First-principles data

A (110) slab of Pt2Pd4In in C2/m (10.7 Å film) was studied in GGA-PBEsol, where its workfunction equals 4.9 eV. Within HSE06 hybrid DFT, Pb substituting for Au in AuCl in I41/amd (1 in 16) is found to have a theoretical largest gap near E_F of 1.693 eV, a theoretical HOMO-LUMO gap of 0.116 eV, a cell spin magnetic moment of 0.999 μB and a maximum spin magnetic moment on a single atom of 0.255 μB. Within r2SCAN meta-GGA, Ta2WMo in P4/mmm is found to have a DOS within ~0.2 eV of E_F of 0.723 states/eV per atom and a mean Fermi speed of 6.417 10⁵ m/s. Within r2SCAN meta-GGA, a neutral Hf vacancy (site 1 of 3) in Hf3WO8 in P2 (24-atom cell, from the pure elements) (remark: doubtful) is found to have a formation energy of 3.5 eV. AlGa2Si3P3 in Cm was studied in GGA-PBEsol, where its ε(0) equals 13. A Fe dopant on a Mn site in Mn2Ni5Si in Pbam (1 in 8) was studied in HSE06 hybrid DFT (remark: doubtful: it includes the strain energy of another functional's geometry), where its substitutional energy equals 0.2 eV. A Mn dopant on a Ti site (next to 6 Pt, 4 Ti and 2 Zn) in Ti3Pt2Zn in Pmma (1 in 12) was studied in r2SCAN meta-GGA (remark: doubtful), where its DOS within ~0.4 eV of E_F equals 0.657 states/eV per atom, its spin polarization ratio near the Fermi energy equals 10.21 %, its cell spin magnetic moment equals 9.401 μB and its maximum spin magnetic moment on a single atom equals 3.921 μB. A neutral Rh vacancy in NbRhCo2 in P4/mmm (32-atom cell) was studied in SOGGA, where its DOS within ~0.4 eV of E_F equals 1.065 states/eV per atom. A (001) slab of VAlF5 in Immm (3.8 Å film) was studied in PBEsol+U, where its CBM depth below vacuum equals 6.1 eV. Within r2SCAN meta-GGA, the (110) surface of VPt8 in I4/mmm (5.9 Å film) is found to have an E_surf of 1.9 J/m^2. A neutral Zr vacancy (14-fold site) in Zr6MnIn2 in P-62m (27-atom cell, from the pure elements) was studied in HSE06 hybrid DFT (remark: doubtful: it includes the strain energy of another functional's geometry), where its formation energy equals 2.8 eV. A Pb dopant on a Ga site in Hf4GaC2Se in P-6m2 (1 in 4) was studied in r²SCAN+SOC, where its DOS within ~0.4 eV of E_F equals 0.228 states/eV per atom. A neutral La vacancy in MgLa2Ni3Sb4 in P-4m2 (30-atom cell) was studied in HSE06 hybrid DFT, where its DOS within ~0.4 eV of E_F equals 0.321 states/eV per atom. Within r²SCAN+SOC, a neutral Sn vacancy (site 1 of 2) in Pd15AgSn4 in P4/mmm (40-atom cell, from the pure elements) (remark: doubtful: it includes the strain energy of another functional's geometry) is found to have a formation energy of 3.2 eV. Within GGA-PBEsol, Pt substituting for Pd (site 2 of 2) in Pd2Al in Pnma (1 in 16) is found to have a substitutional energy of -0.1 eV. Within r2SCAN meta-GGA, a Mg dopant on an Ag site in Ca2Ag in I4/mmm (1 in 9) is found to have a cell length a of 3.744 Å, a unit-cell parameter c of 13.39 Å, a mean dopant–neighbour distance over the 8 closest atoms of 3.301 Å and a change in cell volume per atom of 1.645 %. Within r2SCAN meta-GGA, a vanadium dopant on a Cu site (site 1 of 3) in Cu2C3S3 in P-1 (1 in 8) is found to have a cell length a of 3.805 Å, a lattice parameter b of 8.102 Å, a unit-cell parameter c of 8.095 Å, a mean dopant–neighbour distance over the 4 closest atoms of 2.393 Å and a change in cell volume per atom of -3.923 %. Within HSE06 hybrid DFT, P substituting for S (next to 4 Sc) in Sc5AgS8 in I-4m2 (1 in 16) is found to have a substitutional energy of 3.4 eV. Within r²SCAN+rVV10, a neutral In vacancy (site 4 of 4) in In4GaAl2N7 in Cm (28-atom cell) is found to have a cell spin magnetic moment of 3 μB and a maximum spin magnetic moment on a single atom of 0.672 μB. In substituting for Nb (6-fold site) in Nb3B2 in P4/mbm (1 in 18) was studied in GGA-PBEsol, where its DOS within ~0.4 eV of E_F equals 0.360 states/eV per atom. ordered Cd0.2Hg0.8Se0.4S0.6 in C2 was studied in PET-OMAD-S (machine-learned potential), where its transverse sound velocity v_t of the polycrystalline aggregate equals 1.393 km/s and its elastic Debye temperature θ_D equals 157.0 K. Within r²SCAN+D3(BJ)-ATM, TiNbCAs in P-3m1 is found to have a DOS within ~0.2 eV of E_F of 0.242 states/eV per atom. Within r2SCAN meta-GGA, WSi4C5 in P3m1 is found to have a DOS within ~0.4 eV of E_F of 0.187 states/eV per atom. A neutral Ru vacancy in K2NbRuO6 in Fm-3m (40-atom cell, from the pure elements) was studied in r2SCAN meta-GGA, where its formation energy equals 9.6 eV.